When cubic Ta12Sn3Au in Fm-3 is calculated with optB88-vdW (remark: doubtful: it includes the strain energy of another functional's geometry), the energy of mixing from Ta3Sn and Ta3Au in the Pm-3n structure is 20.96 meV/atom.

We ran PET-MAD-S 1.6 (machine-learned potential) on cubic Ta6SnAu in Pm-3 and found that its energy of mixing from Ta3Sn and Ta3Au in the Pm-3n structure is 18.66 meV/atom.